Calculated properties

RPBE predicts that a lone Mg adatom at a step of Cu(100) whose edge runs along a close-packed row (remark: the same calculation in r2SCAN+rVV10 missed its lab check on barriers) has a terrace migration energy for hopping, upper terrace of 0.266 eV, a barrier to adatom hopping along the ascending step edge, on the lower terrace side of 0.183 eV, an activation energy for hopping down over the step edge, starting at the upper edge of 0.443 eV, an ES barrier for descent by hopping, E_saddle(step) − E_saddle(terrace) of 0.282 eV, a step-descent barrier by exchange, from the upper step edge of 0.495 eV and an ESB for descent by exchange (descent transition state relative to terrace transition state) of 0.334 eV.